| Formula | Symmetry | Functional | Calculated excess of the least direct gap over the band gap in TASK [eV] |
|---|---|---|---|
| SrZrTeO6 | P312 | TASK | 0.06 |
| Zr3SiO8 | I-42m | TASK | 0.16 |
| HgLiAsO4 | Pnma | TASK | 0.00 |
| HgCuAgGeTe4 | I-4 | TASK | 0.00 |
| CaGe(PO4)2 | C2/c | TASK | 0.02 |
| barium uranate (BaUO4) | Pbcm | TASK | 0.00 |
| Hf3Lu4O12 | P-1 | TASK | 0.04 |
| TiGa2O5 | Cmcm | TASK | 0.09 |
| TiSnO4 | Cmmm | TASK | 0.00 |
| chalcopyrite copper aluminum ditelluride | - | TASK | 0.04 |
| half-Heusler IrZrAs | - | TASK | 0.00 |
| GaSiO3 | P-31m | TASK | 0.00 |